{"formula": "TaMo5N6", "sg": "C2/m, no. 12", "case": "-1.2% uniaxial strain along [010]", "xc": "DFT-PBEsol", "lattice parameter along the a axis [angstrom]": 12.41, "unit-cell parameter b [angstrom]": 2.811, "lattice constant c [angstrom]": 7.540, "crystal density [g/cm³]": 10.43, "mean distance to the closest neighbouring atom [angstrom]": 2.153, "min. N–1NN distance [angstrom]": 2.141}
{"formula": "Al7GaN4P4", "sg": "Pm, no. 6", "case": "at 6 GPa", "xc": "DFT-PBEsol", "lattice parameter along the a axis [angstrom]": 5.890, "unit-cell parameter b [angstrom]": 3.417, "lattice constant c [angstrom]": 11.32, "crystal density [g/cm³]": 3.196, "mean distance to the closest neighbouring atom [angstrom]": 2.024, "min. P–1NN distance [angstrom]": 2.205}
{"formula": "GeSi5N8", "sg": "Pm", "case": "+1.6% biaxial strain in the (010) plane", "xc": "DFT (LDA)", "lattice parameter along the a axis [angstrom]": 7.762, "unit-cell parameter b [angstrom]": 2.906, "lattice constant c [angstrom]": 7.785, "crystal density [g/cm³]": 3.542, "mean distance to the closest neighbouring atom [angstrom]": 1.748, "min. Ge–1NN distance [angstrom]": 1.801}
{"formula": "silicon carbide (SiC)", "sg": "Pmm2, no. 25", "case": "-1.2% biaxial strain in the (010) plane", "xc": "DFT (r2SCAN)", "lattice parameter along the a axis [angstrom]": 2.861, "unit-cell parameter b [angstrom]": 6.771, "lattice constant c [angstrom]": 4.307, "crystal density [g/cm³]": 3.192, "mean distance to the closest neighbouring atom [angstrom]": 1.814, "min. C–1NN distance [angstrom]": 1.593, "experiment": "unstrained SiC (phase not stated): density 3.21 g/cm³ (pore-free)"}
{"formula": "WSeTe", "sg": "P63mc", "case": "-1.5% biaxial strain in the (0001) plane", "xc": "PBE+D3(BJ)", "lattice parameter along the a axis [angstrom]": 3.336, "lattice constant c [angstrom]": 13.32, "crystal density [g/cm³]": 10.10, "mean distance to the closest neighbouring atom [angstrom]": 2.594, "min. W–1NN distance [angstrom]": 2.535, "first-shell W bond distance (max.) [angstrom]": 2.711}
{"formula": "TmMn3Pt8Si4", "sg": "R3m", "xc": "DFT-PBE", "lattice parameter along the a axis [angstrom]": 4.339, "lattice constant c [angstrom]": 45.51}
{"formula": "RuNi", "sg": "R-3m, no. 166", "xc": "DFT (LDA)", "lattice parameter along the a axis [angstrom]": 2.570, "lattice constant c [angstrom]": 12.32, "crystal density [g/cm³]": 11.29, "mean distance to the closest neighbouring atom [angstrom]": 2.534, "min. Ni–1NN distance [angstrom]": 2.534, "first-shell Ni bond distance (max.) [angstrom]": 2.570}
{"formula": "KYCrO4", "sg": "Pbcm, no. 57", "xc": "PBE+U", "lattice parameter along the a axis [angstrom]": 12.59, "unit-cell parameter b [angstrom]": 5.518, "lattice constant c [angstrom]": 5.412}